Calculated properties

| crystal | theory | remark | thermodynamic energy threshold E_thr at 0 K [eV] |
|---|---|---|---|
| the gas-phase ion-pair formation e⁻ + TaCl4(NEt2) → TaCl4⁻ + NEt2⁺ (rearranged) + e⁻ | r²SCAN-D4//ωB97X-D3(BJ) | not checked against measurements; a ground state's spin is unsure | 6.74 |
| gas-phase dissociative ionization e⁻ + Ru(EtCp)(CO) → Ru(EtCp)⁺ + CO + 2 e⁻ | B2GP-PLYP-D3(BJ)//ωB97X-D3(BJ) | not checked against measurements | 7.93 |